formula  space group  system  method  remark  ratio to the clean film's ballistic conductance (along the same crystal direction)
TaN  P-6m2  suspended (0001)-oriented film, 1.3 nm in thickness,, conduction along [11-20] at 300 K, ordered array of 6.7 oxygen adatoms per nm² on the upper face of 9 atomic layers ending in tantalum on both sides  r²SCAN  not checked against measurements; a slightly lower magnetic state may exist; for the clean film: magnetic here, unlike the bulk, perhaps spuriously; for the clean film: functionals differ widely on its moments; for the clean film: not relaxed again in its lowest spin state; for the clean film: another spin state competes  1.25
ScAl3  Pm-3m  suspended (111)-oriented film, 0.71 nm in thickness,, slab of 3 atomic layers, ordered H adlayer (3.5 atoms/nm²) on the top surface, 300 K, transport along [10-1]  PBEsol on rescaled r²SCAN geometries  not checked against measurements; for the clean film: very sensitive to the Fermi level  1.25